* 4H-SiC (P6_3mc), Al_C defect, 4H polytype, hexagonal (h) C site, charge +1, 2 unpaired electrons, no free-carrier scattering, 1e20 defects/cm³, averaged over directions: r2SCAN + T-matrix and Boltzmann transport (remark: this method missed its lab check on dopants that give free carriers; the defect's scattering is probably a little low; leaves out scattering by the defect's spin or reorientation) lattice thermal conductivity at 300 K (free paths limited by boundaries to 20 nm) 21.9 W/(m K), lattice thermal conductivity at 300 K (free paths limited by boundaries to 100 nm) 42.2 W/(m K), lattice thermal conductivity at 300 K (free paths limited by boundaries to 1000 nm) 71.8 W/(m K)
* wurtzite AlN (P6_3mc), W_i defect, neutral, 1e20 defects/cm³, averaged over directions: r2SCAN + T-matrix and Boltzmann transport (remark: this method missed its lab check) lattice thermal conductivity at 300 K (with only the defect's force-constant change, as if it had no mass) 182 W/(m K)